DFT results

With r²SCAN, against HSE06's band edges, we obtain for interstitial H in TaO(PO4) (space group Cmcm) a donor level of interstitial hydrogen below the conduction-band minimum of 0.76 eV, an acceptor energy level E$_{A}$ measured from the top of the valence band of 4.59 eV and a deepest defect transition level, from the nearer of the VBM and CBM of 0.76 eV.